r2SCAN run on diffusion of the interstitial B along the coincidence interface of Al3Sc(111) with Ta-terminated WC-type TaN(0001), matched at 1:4 surface cells, rotated by 0°, TaN strained by -1.6% and -1.6% (remark: this method missed its lab check; an idealized interface) finished: migration energy along [10-1] = 1.94 eV, migration energy along [-12-1] = 1.94 eV, lowest-direction migration energy relative to bulk = 0.21 eV, migration barrier in the easiest direction minus the bulk's, plus the segregation energy = -0.72 eV
r2SCAN run on cubic Ni3Si (space group #221), vacancy-mediated migration of La, on Ni's site, paired with a vacancy of Ni (remark: not checked against measurements; an upper bound; activation energies built on it missed their lab check) finished: migration barrier in all three dimensions = 2.64 eV, energy of the highest solute–vacancy exchange transition state above the lowest-energy solute–vacancy pair = 2.49 eV
PBEsol on r2SCAN geometries run on MoP (space group P-6m2), Ni migration by the vacancy mechanism, on Mo's site, paired with a vacancy of Mo (remark: not checked against measurements; activation energies built on it missed their lab check) finished: activation energy for migration within the (001) plane = 3.83 eV, upper bound on the migration barrier for three-dimensional diffusion = 5.38 eV, energy of the highest solute–vacancy exchange transition state above the lowest-energy solute–vacancy pair = 0.61 eV
RPBE run on diffusion of the interstitial F along the (114)[1-10] symmetric tilt grain boundary in C11b MoSi2 (remark: not checked against measurements; some host atoms leave their sites in the lowest form) finished: migration energy along [1-10] = 1.85 eV, migration energy along [22-1] = 1.85 eV, lowest-direction migration energy relative to bulk = 1.56 eV, migration barrier in the easiest direction minus the bulk's, plus the segregation energy = -1.67 eV
PBEsol on r2SCAN geometries run on orthorhombic TiSi2 (space group #63), migration of the Sb interstitial, axes a < c < b (remark: not checked against measurements) finished: migration energy along [001] = 2.43 eV, activation energy for migration within the (010) plane = 2.55 eV, upper bound on the migration barrier for three-dimensional diffusion = 3.86 eV, formation energy of the highest transition state for Sb migration, referenced to bulk Sb = 8.57 eV
optB86b-vdW on r2SCAN geometries run on cubic NiSi2 (space group #225), vacancy-mediated migration of Sb, on Si's site, paired with a vacancy of Si (remark: not checked against measurements; an upper bound; activation energies built on it missed their lab check) finished: migration barrier in all three dimensions = 1.36 eV, energy of the highest solute–vacancy exchange transition state above the lowest-energy solute–vacancy pair = 0.92 eV
optB86b-vdW on r2SCAN geometries run on RhAl (space group Pm-3m), Cr migration by the vacancy mechanism, on Rh's site, paired with a vacancy of Rh (remark: not checked against measurements; an upper bound; activation energies built on it missed their lab check) finished: migration barrier in all three dimensions = 3.38 eV, energy of the highest solute–vacancy exchange transition state above the lowest-energy solute–vacancy pair = 3.00 eV
r2SCAN run on diffusion of the Si vacancy along the coincidence interface of Si-terminated NiSi2(111) with N-terminated TiN(111), matched at 7:12 surface cells, rotated by 10.9°, TiN strained by -2.8% and -2.8% (remark: this method missed its lab check; an idealized interface) finished: migration energy along [-101] = 1.36 eV, migration energy along [1-21] = 1.36 eV, lowest-direction migration energy relative to bulk = -0.02 eV, migration barrier in the easiest direction minus the bulk's, plus the segregation energy = 0.00 eV